Computed values

| Formula | Case | Theory | Remark | Result |
|---|---|---|---|---|
| a-SiO2 slab with 4.1 surface OH per nm² | reaction O-H* + Y(MeCp)3 → O-Y(MeCp)2* + MeCpH (Y(MeCp)3 = tris(methylcyclopentadienyl)yttrium), supercell area 1.45 nm², p_gas = 10 Pa | transition-state theory on rev-vdW-DF2//r2SCAN+rVV10 | not checked against measurements; one patch of a glass that a learned potential made; the slab has a lower form | Arrhenius activation energy of desorption of the gaseous product (250 °C) 0.71 eV; log10 of the rate constant of desorption of the gaseous product in s⁻¹ (250 °C) 10.8 |
| bare (111) face of copper | HfCl4 adsorbed on a full inhibitor layer of 1,2-ethanedithiol (bound by ethanedithiol → C2H5S2* + ½ H2; 6.1 per nm²), less one molecule per cell,, cell footprint 1.48 nm² | transition-state theory on r2SCAN+rVV10 | not checked against measurements; the reference layer relaxed to a lower form; with estimated vibrations | Arrhenius activation energy of molecular desorption (250 °C) 1.19 eV; log10 of the prefactor of molecular desorption in s⁻¹ (250 °C) 16.8; log10 of the rate constant of molecular desorption in s⁻¹ (150 °C) 2.7; log10 of the rate constant of molecular desorption in s⁻¹ (250 °C) 5.4; log10 of the rate constant of molecular desorption in s⁻¹ (350 °C) 7.2 |
| bare (0001) face of ruthenium | bis(cyclopentadienyl)dimethylhafnium adsorbed on a full inhibitor layer of aniline (bound by aniline → C6H6N* + ½ H2; 1.9 per nm²), less one molecule per cell,, cell footprint 1.57 nm² | transition-state theory on r2SCAN+rVV10 | not checked against measurements; with estimated vibrations | Arrhenius activation energy of molecular desorption (250 °C) 1.82 eV; log10 of the prefactor of molecular desorption in s⁻¹ (250 °C) 20.3; log10 of the rate constant of molecular desorption in s⁻¹ (150 °C) -1.3; log10 of the rate constant of molecular desorption in s⁻¹ (250 °C) 2.8; log10 of the rate constant of molecular desorption in s⁻¹ (350 °C) 5.6 |
| a-HfO2 slab with 6.7 surface OH per nm² | reaction OctSH → C8H17S* + H* (by S-H scission; OctSH = 1-octanethiol), supercell area 2.39 nm², p_gas = 10 Pa | transition-state theory on optB88-vdW//r2SCAN+rVV10 | r2SCAN+rVV10 missed its lab check on sticking probabilities; one patch of a glass that a learned potential made; the product can fall back, so it assumes a further step that takes 1 s; the product is barely a minimum; with estimated vibrations | log10 of the net rate per site in s⁻¹, ignoring competing reactions (150 °C) -5.3; log10 of the net rate per site in s⁻¹, ignoring competing reactions (250 °C) -4.8; log10 of the net rate per site in s⁻¹, ignoring competing reactions (350 °C) -6.5; log10 of the net rate per site in s⁻¹, ignoring competing reactions (450 °C) -7.8 |
| bare (110) face of tungsten | tetrakis(dimethylamido)hafnium adsorbed on a full inhibitor layer of imidazole (bound by imidazole → C3H3N2* + ½ H2; 6.1 per nm²), cell footprint 1.48 nm² | optB88-vdW//r2SCAN+rVV10 | not checked against measurements | molecular adsorption energy (negative if bound) -0.86 eV |
| bare TiN(100) | reaction RuCpEt(CO)2 → Ru(C5H5)Et(CO)* + CO* (RuCpEt(CO)2 = dicarbonyl(cyclopentadienyl)(ethyl)ruthenium) at a full inhibitor layer of aniline (bound by aniline → C6H6N* + ½ H2; 4.5 per nm²), less one molecule per cell,, 1.78 nm² cell, gas at 10 Pa | transition-state theory on r2SCAN+rVV10 | not checked against measurements; from a constrained structure, not a true saddle; the product can fall back, so it assumes a further step that takes 1 s; with estimated vibrations | log10 of the net rate per site in s⁻¹, ignoring competing reactions (150 °C) -26.1; log10 of the net rate per site in s⁻¹, ignoring competing reactions (250 °C) -24.3; log10 of the net rate per site in s⁻¹, ignoring competing reactions (350 °C) -23.0 |
| β-Si3N4(0001) with 6.0 OH and 6.0 NH per nm² | reaction N-H* + Ru(C6H6)(chd) → N-Ru(chd)(C6H6·H)* (Ru(C6H6)(chd) = (benzene)(1,3-cyclohexadiene)ruthenium), 1.50 nm² cell, gas at 10 Pa | transition-state theory on rev-vdW-DF2//r2SCAN+rVV10 | this method missed its lab check on sticking probabilities; a lower path may exist; a structure isn't fully relaxed; other bonds change too; the path runs on past a lower product; the product can fall back, so it assumes a further step that takes 1 s; the saddle may be that of another motion; the slab has a lower form; with estimated vibrations | log10 of the net rate per site in s⁻¹, ignoring competing reactions (150 °C) -47.4; log10 of the net rate per site in s⁻¹, ignoring competing reactions (250 °C) -41.2; log10 of the net rate per site in s⁻¹, ignoring competing reactions (350 °C) -37.0; log10 of the net rate per site in s⁻¹, ignoring competing reactions (450 °C) -33.9 |